DFT results

formula & system & functional & Ni–O(carboxy) bond length, shortest [Å] & longest Ni–O(carboxyl) bond length [Å] & shortest Ni–OH2 bond length [Å] & maximum Ni–O distance to coordinated water [Å] \\
\hline
[Ni(C₂H₃O₂)₂(H₂O)₃] in water & distorted octahedral, triplet, ligand bound by 3 carboxyl O; ligand, in any protonation state: acetate & B3LYP-D4/C-PCM with no outer waters & 2.027 & 2.130 & 2.087 & 2.113 \\